First-principles data

compound & space group & system & theory & remark & result \\
\hline
CsNaF2 & R-3m, no. 166 & - & r²SCAN & doubtful & hole effective mass (harmonic mean over directions) 2.380 m_0 \\
WMoSi4 & C2/m, no. 12 & (100) slab, 11.7 Å film & GGA-PBE & doubtful: it includes the strain energy of another functional's geometry & surface formation energy 2.5 J m⁻² \\
3C-AlN & - & Ge dopant on a N site (Ge_N), 1 in 16 & r²SCAN & - & unit cell dimension a 4.449 Å; doped-site bond distance d_avg, averaged over the 4 nearest neighbours 2.261 Å; volumetric strain based on volume per atom 5.729 % \\
W4Ag & I4/mmm & (110) surface, 9.1 Å film & LDA & - & work function φ 4.9 eV \\
SrAgSF & P4/nmm, no. 129 & (100) slab, 8.1 Å film & GGA-PBEsol & - & surface formation energy 0.8 J m⁻² \\
AuCuAl2O4 & P-6m2 & neutral O vacancy (next to 3 Al and 1 Cu), 32-atom cell & HSE06 & - & calculated largest energy gap near the Fermi level 2.052 eV; calculated ε(lowest unoccupied) − ε(highest occupied) 2.052 eV \\
ScInN2 & C2/m, no. 12 & (010) slab, 6.4 Å film & WC & - & EA 3.8 eV \\
Fe2CoNi & Pmmm, no. 47 & (110) slab, 3.9 Å film & LDA & - & work function φ 5.3 eV \\
Mg2Pd3O8 & P6_3mc, no. 186 & Cu dopant on a Pd site (Cu_Pd), 1 in 6 & GGA-PBEsol & - & unit cell dimension a 6.058 Å; unit-cell edge length c 9.003 Å; doped-site bond distance d_avg, averaged over the 6 nearest neighbours 1.995 Å; volumetric strain based on volume per atom -1.102 % \\
W2Mo3 & Fmmm, no. 69 & (010) slab, 6.7 Å film & GGA-PBEsol & - & average DOS within approximately ±0.2 eV of the Fermi level 0.995 states/eV per atom \\
TaWMo2P4 & Amm2, no. 38 & neutral Mo monovacancy (V_Mo) (site 1 of 2), 24-atom cell, from the pure elements & PET-OMat-S (machine-learned potential) & - & defect formation enthalpy ΔH_f 2.3 eV \\
Sn3S2Se4 & Cm, no. 8 & sheet, 1 layer & HSE06@PBE & doubtful & EA 5.1 eV \\
Zr3Si3N8 & R-3m, no. 166 & - & MACE-MPA-0 (machine-learned potential) & - & cell volume per atom 11 Å^3/atom \\
WTiSiGe & Pmm2 & neutral Ge-on-W antisite, 32-atom cell & GGA-PBEsol & - & average DOS within approximately ±0.4 eV of the Fermi level 0.470 states/eV per atom \\
In2NAs & P3m1, no. 156 & (11-20) slab, 5.8 Å film & MACE-MPA-0 (machine-learned potential) & - & surface formation energy 0.4 J m⁻² \\
TiIrO4 & Cmmm, no. 65 & (010) slab, 6.4 Å film & GGA-PBEsol & - & surface formation energy 0.9 J m⁻² \\
TaNbCN & R3m, no. 160 & (11-20) slab, 9.4 Å film & GGA-PBEsol & - & work function φ 4.0 eV \\
InAlSb2 & P3m1, no. 156 & (11-20) slab, 8.9 Å film & HSE06@PBE & - & EA 3.7 eV \\
K2CdSiSe4 & I-4, no. 82 & Li dopant on a Cd site (Li_Cd), 1 in 4 & GGA-PBE & - & unit cell dimension a 7.468 Å; unit-cell edge length c 8.864 Å; doped-site bond distance d_avg, averaged over the 4 nearest neighbours 2.548 Å; volumetric strain based on volume per atom -0.898 % \\
CrB-type YGe & - & (110) slab, 12.0 Å film & GGA-PBEsol & doubtful: it includes the strain energy of another functional's geometry & surface formation energy 1.7 J m⁻² \\
Pb2SSe & P4mm, no. 99 & (110) slab, 12.3 Å film & GGA-PBEsol & - & EA 3.4 eV \\
TaNb2C3 & Immm, no. 71 & Bi dopant on a Ta site (Bi_Ta), under +2% of biaxial strain in the (001) plane ({110} on the underlying cubic axes), 1 in 5 & PET-OMAD-S (machine-learned potential) & - & substitution energy E_sub 7.2 eV \\
SnSi2Ge3 & P3m1, no. 156 & neutral Si-on-Sn antisite (Si_Sn) (site 1 of 2), 36-atom cell & GGA-PBE & - & mean outward displacement of first-shell atoms from the defect site -0.180 Å; largest host-atom relaxation distance 0.201 Å \\
NbSnS2Se2 & P3m1, no. 156 & Sb dopant on a Nb site (Sb_Nb), 1 in 4 & rev-vdW-DF2 & - & substitution energy E_sub 1.9 eV \\